First-principles data

[r2SCAN] Ti-Mo compound Ti4Mo3 (R-3m): N(E) within ~0.2 eV of EF = 1.505 states/eV per atom